First-principles data

We ran ωB97M-V//ωB97X-D3(BJ) on the gas-phase dissociative electron attachment e⁻ + AlCpCl → AlCp + Cl⁻ (remark: not checked against measurements) and found that its thermochemical threshold energy at 0 K is -0.93 eV.
When the gas-phase dissociative electron attachment e⁻ + AlBr3(SMe2) → AlBr2(SMe2) + Br⁻ is calculated with ωB97M-V//ωB97X-D3(BJ) (remark: not checked against measurements), the thermochemical threshold energy at 0 K is 1.28 eV.